intermetallic CuNi5Zn2 (space group No. 139), on the lattice of CuNi5Al2 by HSEsol → magnetic moment 0.3 Bohr magnetons per atom
intermetallic Mo3Co3Ag2 (space group No. 25) by AM05 → DOS within ~0.2 eV of EF 1.098 states/eV per atom, spin polarization near the Fermi level -23.44 %, max. atomic spin moment ms 1.419 Bohr magnetons
C2H6Hg (space group No. 14) by evGW0@r²SCAN → theoretical direct band gap 6.533 eV
C6H16Al2Cl4N2 (space group No. 2) by DSH → theoretical direct band gap 9.581 eV
Ag5F4Br (space group No. 87) by DFT-PBEsol → mean atomic volume 16 Å^3/atom
intermetallic ScTaCo4Ga2 (space group No. 187) by DFT-HSE06 (remark: doubtful) → formation enthalpy -0.3 eV atom⁻¹
K2UO4 (potassium monouranate) (space group No. 139) by DFT-r2SCAN → low-frequency dielectric constant 12
TlGaCl6 (space group C2) by rev-vdW-DF2 → formation enthalpy -1.0 eV atom⁻¹
intermetallic IrCuAl2 (space group No. 67), -2.4% uniaxial strain along [010], other dimensions held by r²SCAN+D3(BJ) → DOS within ~0.2 eV of EF 0.077 states/eV per atom, elastic strain energy 9.201 meV/atom, axial stress under uniaxial loading (tensile positive) -9.627 GPa
In2SeS (space group No. 8) by PET-OMat-S+D3(BJ) (machine-learned potential) (remark: doubtful: it relaxed to a cell whose proportions differ from the given one's by over 8%) → GH 16.61 GPa, aggregate Young's modulus Y (VRH) 42.99 GPa, VRH Poisson's ratio 0.294
Pb4GeTe5 (space group No. 166) by DFT-PBEsol → GH 29.90 GPa, aggregate Young's modulus Y (VRH) 73.93 GPa, C11 84.26 GPa, C12 18.72 GPa, C13 35.92 GPa
double perovskite La2FeCoO6 (space group No. 148), -2.25% uniaxial strain along [0001], other dimensions held by DFT-r2SCAN → max. atomic spin moment ms 3.921 Bohr magnetons, elastic strain energy 6.342 meV/atom, axial stress under uniaxial loading (tensile positive) -7.603 GPa
HfSn2SiO8 (space group Immm) by DFT (LDA) → theoretical VBM–CBM gap 2.1 eV
magnesium indium tin antimonide (MgInSnSb) (space group No. 99) by BLYP → mean atomic volume 30 Å^3/atom
In2Sc3BN6 (space group No. 6) by DFT-PBEsol (remark: doubtful) → ε∞ (isotropic average) 8.888, direction-averaged n(0) 2.981
intermetallic ScPtCuSn (space group No. 216), on the lattice of ScPtCuGa by OFR2 → DOS within ~0.2 eV of EF 0.317 states/eV per atom, mean carrier speed at the Fermi energy 5.175 10⁵ m/s